Formula & Functional & Surface sulfur vacancy formation energy [eV] \\
\hline
beta-SnS & r²SCAN+rVV10 & 2.29 \\